Task: estimate the DFT-PBEsol result for InAl3P4 [P-4m2] (at a pressure of 2 GPa).
Answer: theoretical minimum direct band gap 1.424 eV

Q: What does TASK give for SrCAs2 [R-3m]?
A: The theoretical minimum direct band gap is 1.485 eV.